Within HSE06 on r2SCAN geometries, an O atom (bonded to 1 In, 1 Ga and 1 Zn; to 1 In, 2 Ga and 1 Zn without the defect; 3.60 Å from the defect) at interstitial H (charge -1; as a hydroxyl; nearest metals Ga at 2.5 Å, In at 2.7 Å, In at 2.9 Å, In at 2.9 Å and Zn at 3.0 Å) in glassy InGaZnO4 (remark: such values missed their lab check; a learned potential made the glass; it may ionize in a larger cell; metals trap two of the electrons, and in HSE06 such forms are almost never as stable as charge +1; includes a lasting rearrangement of the glass) is found to have a ¹⁷O NMR quadrupolar coupling parameter C_Q of 4.37 MHz.